Calculated properties

InNaF4 (P31)
functional: r2SCAN shifted to the HSE06 gap
refractive index extrapolated to infinite wavelength: 1.45
electronic dielectric constant: 2.11
real part of the complex refractive index at 589 nm: 1.46
optical birefringence (λ → ∞): 0.011
refractive-index anisotropy at 589 nm: 0.012
Abbe number: 77

MoNbAgO6 (P-31c)
functional: r2SCAN
energy above the hull (EAH): 87 meV per atom
cohesive energy per atom: 5.57 eV per atom
ρ_calc: 5.61 g/cc